Simulation summary

At the r²SCAN on HSE06 geometries level, an interstitial carbon atom (C_{i}) in monoclinic hafnium(IV) oxide (space group No. 14) (charge -1, spin 1/2, about C1 symmetry, nucleus: O with 4 Hf at 2.12 to 2.32 Å, 2.64 Å from the atom with the most spin) (remark: this charge is never the stable one) shows a net spin on the atom (in its Voronoi cell) of 0.019 electrons.